DFT results

P on Ge's site with added H near the interface of pseudomorphic Si0.5Ge0.5 on Si(001) (3.5 Å into the Si0.5Ge0.5 from interface 1) was studied in TASK (remark: one site in one model; shallow levels aren't counted; the passivant doesn't stay bonded at the defect), where its lowest-energy charge state over the entire Si₀.₅Ge₀.₅ bandgap equals 0.00 e.